Relaxed structures from a DFT study of the aqueous cleavage of the Hf-N bond of HfF3-NH2 (a cluster model of the oxidised surface of a nitride of Hf) by H2O2 (keeping its O-O bond); 3 further explicit waters

They can include metastable forms and fragments. Learned potentials proposed many of the starting structures.

The reactants' complex (3 F, 10 H, 1 Hf, 1 N and 5 O atoms, singlet), relaxed in B3LYP-D4 in a continuum of water:
20
pbc="F F F"
F 1.932 -1.53 1.329
Hf 1.061 0.155 0.712
F 0.086 1.433 -0.532
F -0.512 0.039 1.971
N 2.641 0.107 -1.034
O -2.452 -0.414 -1.286
O -2.255 0.936 -1.753
O -0.016 -1.332 -0.653
O 2.142 1.448 1.68
O -3.128 0.001 1.24
H 2.362 -0.511 -1.802
H 3.56 -0.218 -0.717
H -2.811 -0.283 -0.355
H -1.385 1.184 -1.352
H -0.937 -1.093 -0.952
H -0.019 -2.274 -0.424
H 2.787 1.034 -1.445
H 2.753 2.065 2.092
H -2.219 -0.01 1.614
H -3.591 -0.735 1.669

The products' complex (3 F, 10 H, 1 Hf, 1 N and 5 O atoms, singlet), relaxed in B3LYP-D4 in a continuum of water:
20
pbc="F F F"
F -1.089 -2.061 -2.146
Hf -0.726 -0.41 -1.024
F -0.84 0.8 -2.639
F -0.057 -1.495 0.548
N -2.119 -0.261 2.623
O -2.118 0.653 0.127
O -2.733 -0.509 -0.578
O 3.173 0.757 -0.616
O 0.556 1.292 -0.13
O 1.406 -0.916 -1.857
H -1.334 0.125 3.158
H -2.119 0.149 1.622
H -2.995 -0.034 3.106
H -2.016 -1.281 2.578
H 3.724 1.403 -1.086
H 3.743 0.381 0.074
H 1.541 1.213 -0.181
H 0.338 1.555 0.777
H 1.499 -0.987 -2.82
H 2.167 -0.374 -1.537

An intermediate (3 F, 10 H, 1 Hf, 1 N and 5 O atoms, singlet), relaxed in B3LYP-D4 in a continuum of water:
20
pbc="F F F"
F 0.132 1.735 -2.852
Hf -0.163 0.387 -1.397
F -1.459 -0.768 -2.398
F 0.649 1.471 0.078
N -2.032 1.82 -1.124
O 1.157 -1.405 -1.127
O 1.629 -0.416 -2.11
O -1.195 -0.549 0.42
O 2.635 -1.241 1.001
O 0.406 -0.796 2.585
H -2.673 1.516 -0.386
H -2.584 1.888 -1.984
H -1.651 -1.394 0.279
H -1.747 2.775 -0.889
H -0.64 -0.662 1.239
H 0.192 -1.529 3.185
H 3.225 -0.471 1.006
H 1.789 -1.319 -0.332
H 1.934 -1.038 1.663
H 0.398 -0.001 3.144

An intermediate (3 F, 10 H, 1 Hf, 1 N and 5 O atoms, singlet), relaxed in B3LYP-D4 in a continuum of water:
20
pbc="F F F"
F 1.086 1.563 -0.446
Hf -0.234 0.317 -1.246
F -1.039 -1.501 -1.594
F -0.662 1.194 -2.958
N 1.606 -0.609 -2.454
O 0.719 -1 0.428
O 0.348 -2.39 0.493
O 0.439 -0.123 2.793
O -1.256 1.911 2.344
O -1.785 0.986 -0.145
H 2.135 -1.29 -1.9
H 2.277 0.105 -2.754
H 0.587 -0.664 1.401
H 1.306 -1.099 -3.303
H -0.006 -0.759 3.375
H -0.186 0.652 2.712
H -0.808 2.767 2.27
H -0.333 -2.435 -0.216
H -2.715 0.725 -0.212
H -1.479 1.65 1.411
